DFT results

* hexagonal Ti5Ta (P-62m): DFT-r2SCAN density of states N(E) averaged over approximately EF ± 0.4 eV 1.319 states/eV per atom
* tetragonal Ta3Mo5 (P4/mmm), neutral V_Mo (next to 2 Mo and 6 Ta), cell size N_atoms = 32: r²SCAN+SOC density of states N(E) averaged over approximately EF ± 0.4 eV 0.657 states/eV per atom
* L10 VIr (P4/mmm), Al substituting for V, 1 in 16: SG4 density of states N(E) averaged over approximately EF ± 0.4 eV 1.029 states/eV per atom
* YbPdCu4 (F-43m), Ca substituting for Yb, 1 in 4: HISS density of states N(E) averaged over approximately EF ± 0.4 eV 0.225 states/eV per atom